We ran r2SCAN on HSE06 geometries on Nb on Hf's site next to S on O's site in monoclinic HfO2 (P21/c) (charge 0, spin 1/2, on the O site with 3 Hf at a mean 2.08 Å, about C1 symmetry) and found that its net spin magnetization summed over all Hf sites is 0.06 electrons, its net spin magnetization summed over all Nb sites is 0.72 electrons, its net spin magnetization summed over all O sites is 0.19 electrons and its net spin magnetization summed over all S sites is 0.03 electrons.